Calculated properties

Si(110) covered with hydrogen except at the reacting site, band of the antisymmetric Si-H stretch of SiH3 bonded to Si (one mode per cell) at the reacting site before the step SiH3* → SiH* + H2(g) (at two bonded surface atoms (Si-SiH3 and Si-H)), slab model with a cell area of 1.3 nm² by PBEsol (remark: not checked against measurements) → surface-normal component of the infrared intensity per cell 0.0 km/mol
(101) surface of α-cristobalite SiO₂ with 4.9 Q³ silanols/nm², band of the O-H stretch of OH bonded to Hf and Si (one mode per cell) at the reacting site after the step O-HfCl3* + NH3 → O-HfCl2(NH2)* + HCl (earlier: HfCl4 binds at O-H and loses Cl as HCl), slab model with a cell area of 1.6 nm² by r2SCAN+rVV10 (remark: not checked against measurements; the product may have lower forms) → surface-normal component of the infrared intensity per cell 10 km/mol